Calculated properties

- ordered NbW$_{0.5}$Mo$_{0.5}$ (F$\bar{4}$3m, #216): RPA@r²SCAN heat of formation -0.07 eV per atom
- copper indium tungsten oxide (CuInW$_{2}$O$_{8}$) (C2/c, #15): optB88-vdW (remark: doubtful: it includes the strain energy of another functional's geometry) heat of formation -2.02 eV per atom
- MgSnN2 (I-42d): DFT-LDA (remark: doubtful: it includes the strain energy of another functional's geometry) heat of formation -0.77 eV per atom
- MoIrNiZn intermetallic (I$\bar{4}$m2, #119): HSE06 hybrid DFT heat of formation -0.10 eV per atom
- Cu2ZnSnSe3S (Cm): MACE-MPA-0 (machine-learned potential) heat of formation -0.42 eV per atom
- Sn2GeSi5 (R3m): PET-OMat-S (machine-learned potential) heat of formation 0.14 eV per atom
- InSbSe$_{2}$ (R$\bar{3}$m, #166): DFT-LDA (remark: doubtful: it includes the strain energy of another functional's geometry) heat of formation -0.27 eV per atom
- ordered Mg$_{0.5}$Cd$_{0.25}$Zn$_{0.25}$O (Cm, #8): BLYP+D3 heat of formation -2.19 eV per atom
- Nb$_{3}$VAu$_{4}$Al$_{4}$ intermetallic (C2/m, #12): GGA-PBEsol heat of formation -0.30 eV per atom
- LaMg$_{2}$Ag$_{4}$ intermetallic (I4/mmm, #139): DFT-LDA heat of formation -0.30 eV per atom
- Cs$_{2}$TeI$_{3}$Cl$_{3}$ (Fmm2, #42): PET-MAD-S 1.6 (machine-learned potential) heat of formation -1.31 eV per atom
- chalcopyrite In$_{0.5}$Ga$_{0.5}$P: HSE06 hybrid DFT (remark: doubtful: it includes the strain energy of another functional's geometry) heat of formation -0.42 eV per atom
- Al3GaN4 (Pm-3m): RPA@r²SCAN heat of formation -1.11 eV per atom
- SbGaO3 (Pcca): WC (remark: doubtful: it includes the strain energy of another functional's geometry) heat of formation -1.53 eV per atom
- scandium aluminum nitride (Sc$_{3}$AlN) (Cmmm, #65): GGA-PBEsol heat of formation -1.09 eV per atom
- CaThIBr5 (P1): rev-vdW-DF2 (remark: doubtful: it includes the strain energy of another functional's geometry) heat of formation -2.03 eV per atom